First-principles data

Compound & Space group & Functional & Result \\
\hline
orthorhombic intermetallic Gd$_2$Co$_2$Al & Immm & r2SCAN & net moment 2.60 μB/atom \\
tetragonal Al$_2$SiTe & I$\bar{4}$2d & an optimally tuned hybrid (PBE-based, with a spin-orbit correction) & calculated excess of the least direct gap over the band gap, by the optimally tuned hybrid 0.00 eV \\
monoclinic barium zirconium fluoride BaZr$_2$F$_{10}$ & C2/c & r2SCAN & net moment 0.00 μB/atom \\
LiNiSn & P63/mmc & r2SCAN & net moment 0.00 μB/atom \\